Simulation summary

Sc2TeSe [P-6m2, #187], (11-20) face, slab thickness = 3.9 Å | v2-sregTM | density of states within about 0.2 eV of the Fermi level: 0.861 states/eV per atom
TiPd, (100)-oriented film, ~11 Å thick, outermost Pd replaced by Pt | optB88-vdW | density of states within about 0.2 eV of the Fermi level: 1.215 states/eV per atom
HfPd3 [R-3m], (0001) surface, 18.3 Å film | PBEsol | calculated band gap: 0.00 eV
IrRuRh3Pt2 [Cm, #8] | BEEF-vdW | density of states within about 0.4 eV of the Fermi level: 1.417 states/eV per atom | energy of mixing from Ru2Rh3Pt2 and Ir2Rh3Pt2 in the C2/m structure: -4.164 meV/atom
HgZnTe2 [Pmn21, #31], Se_{Te} center (next to 3 Hg and 1 Zn), on 1 of 16 sublattice sites | rev-vdW-DF2 (remark: doubtful: it includes the strain energy of another functional's geometry) | substitution energy: -0.03 eV
LaCoGeN [P4/nmm, #129] | PBEsol+SOC | density of states within about 0.2 eV of the Fermi level: 0.501 states/eV per atom
La6Rh2CoAu [R3, #146], Ir_{Rh} center (next to 1 Au and 6 La), on 1 of 8 sublattice sites | vdW-DF-C09 | density of states within about 0.4 eV of the Fermi level: 0.858 states/eV per atom
SrCaNH [Imma, #74] | vdW-DF3-opt2 | volume: 17.5 Å³/atom
YAgAl [P-62m, #189], (10-10) face, slab thickness = 18.6 Å | PBEsol | surface energy: 1.42 J/m2
CaMg2Y3 [P4/mmm, #123], (110) face, slab thickness = 7.9 Å | r²SCAN | density of states within about 0.2 eV of the Fermi level: 1.080 states/eV per atom
Zr3Ti2N5 [I4/mmm, #139], neutral Zr_{Ti} center, 50-site supercell, all Δμ = 0 relative to the elemental phases | PET-OMat-S (machine-learned potential) | formation energy: -0.29 eV
ScInAl2N4 [P3m1, #156], (11-20) face, slab thickness = 8.3 Å | revTPSS | calculated smallest direct gap: 1.549 eV
CaScSe2 [P4/mmm, #123], Na_{Ca} center, on 1 of 8 sublattice sites | SCAN+rVV10 (remark: doubtful: it includes the strain energy of another functional's geometry) | substitution energy: 0.81 eV
In3Ga2P4Sb [R3m, #160] | PBEsol (remark: without LO-TO splitting) | highest zone-center phonon: 350 cm-1
MnIr3Al2 [P-3m1], (10-10) surface, 11.0 Å film | r²SCAN | density of states within about 0.2 eV of the Fermi level: 0.368 states/eV per atom | spin polarisation near the Fermi level: 25.44 % | largest spin moment on one atom: 3.759 μB
Fe2Pd5Au [Pbam], neutral Pd-on-Fe antisite, 32-atom cell | PBEsol | density of states within about 0.4 eV of the Fermi level: 0.959 states/eV per atom | spin polarisation near the Fermi level: -49.42 % | net spin moment of the cell: 29.36 μB | largest spin moment on one atom: 3.347 μB
FeCoAl2, (110)-oriented film, ~8 Å thick, outermost Co replaced by Ni | PBEsol | mean distance to the nearest neighbour: 2.439 Å | height between the outermost atoms: 6.232 Å | distance from a replaced site to the nearest atom of the rest of the film: 2.421 Å
SrHfP2O8 [C2/m, #12], As_{P} center, on 1 of 6 sublattice sites | HSE06 (remark: doubtful) | substitution energy: 4.12 eV
VSn2 [I4/mcm], (101) surface, 10.3 Å film | MACE-MPA-0 (machine-learned potential) | surface energy: 0.87 J/m2
MgZn5S5Se [P3m1, #156], Bi_{Se} center, on 1 of 4 sublattice sites | HSE06 (remark: doubtful: the k-mesh, or the interpolation on it, may be too coarse) | net spin moment of the cell: 0.000 μB | largest spin moment on one atom: 0.000 μB
CoRh4PtNi2 [Cm] | PBEsol | formation energy: 0.04 eV/atom
Ir3Pt [P4/mmm], Pd substituting for Pt, 1 in 8 | optB88-vdW | density of states within about 0.4 eV of the Fermi level: 1.084 states/eV per atom
PdAu6 [P4/mmm], neutral Pd interstitial, 28-atom cell | HSE06 | density of states within about 0.4 eV of the Fermi level: 0.236 states/eV per atom
Ba3CrO5 [I4/mcm], neutral Cr vacancy, 36-atom cell | HSE06 | calculated gap between filled and empty levels: 0.759 eV | net spin moment of the cell: 2 μB | largest spin moment on one atom: 0.841 μB